Simulation summary

formula; symmetry; system; method; result; experiment
CoCu3; Pmmm; +1% biaxial strain in the (001) plane; PBE; "density of states within about 0.2 eV of the Fermi level 0.886 states/eV per atom; mean Fermi velocity 2.952 10⁵ m/s; spin polarisation near the Fermi level -65.72 %; largest spin moment on one atom 1.599 μB; energy relative to the unstrained cell 2.282 meV/atom; mean in-plane stress, positive in tension 2.793 GPa"; -
orthorhombic Ir3O8Ta; Cmmm; -2.25% strain along the [001] axis, no transverse cell relaxation; PBE; "mean distance to the nearest neighbour 1.985 Å; shortest distance from Ir to its first shell of neighbours 1.976 Å; longest distance from Ir to its first shell of neighbours 2.064 Å"; -
orthorhombic ordered Sn0.25Si0.75O2; Pmm2; -1% uniaxial deformation along [001]; PET-MAD-S 1.6 (machine-learned potential); volume 9 Å³/atom; -
hcp Li; P63/mmc; +2.4% biaxial strain in the (11-20) plane; optB88-vdW; calculated band gap 0.0 eV; unstrained Li (bcc, Im-3m): band gap = 0 eV (a metal, no gap)
trigonal C2SiZr; P3m1; biaxially strained by -0.8% in the (0001) plane; HSE06@PBE; calculated smallest direct gap 1.657 eV; -
TiPdGe; P-62m; -1% biaxial strain in the (0001) plane; PBE; "density of states within about 0.2 eV of the Fermi level 0.533 states/eV per atom; energy relative to the unstrained cell 1.967 meV/atom; mean in-plane stress, positive in tension -1.831 GPa"; -
hexagonal molybdenum ditelluride; -; biaxially strained by +2% in the (0001) plane; rev-vdW-DF2; "energy relative to the unstrained cell 8.897 meV/atom; mean in-plane stress, positive in tension 2.809 GPa"; -
orthorhombic Ge2TaTi; Pmm2; -; PBE; "density of states within about 0.2 eV of the Fermi level 0.448 states/eV per atom; mean Fermi velocity 5.716 10⁵ m/s"; -
tetragonal ordered Ti0.5Zr0.5C; P4/mmm; -; rev-vdW-DF2; bulk modulus 235 GPa; -
rhombohedral HfO3Zn; R3c; -; PBE0@PBE; calculated smallest direct gap 6.217 eV; -
monoclinic KSbSe2; P2/c; -; HSE06@PBE; calculated band gap 1.8 eV; -
Co3Ag2Cu; P3m1; -; EAM (force field); "shear modulus (Hill average) 41.88 GPa; Young's modulus (Hill average) 114.2 GPa; elastic constant C11 203.4 GPa; elastic constant C12 123.9 GPa; elastic constant C13 96.16 GPa; elastic constant C33 221.4 GPa"; -
cubic Bi2O7Os2; Fd-3m; biaxially strained by +0.75% in the (001) plane; r2SCAN; "energy relative to the unstrained cell 1.231 meV/atom; mean in-plane stress, positive in tension 2.349 GPa"; -
hexagonal ordered GaTe0.5Se0.5; P-6m2; +0.8% uniaxial deformation along [1-100]; PBEsol+D3(BJ); volume 26 Å³/atom; -
orthorhombic Si4W3Zr; Pmm2; -; PBEsol; volume 15 Å³/atom; -
tetragonal BST50; P4/mmm; biaxially strained by -0.75% in the (100) plane; PBEsol; "lattice constant c 7.810 Å; density 5.731 g/cm³; mean distance to the nearest neighbour 2.109 Å; shortest distance from O to its first shell of neighbours 1.916 Å; longest distance from O to its first shell of neighbours 1.989 Å; strain normal to the (100) plane 0.510 %"; -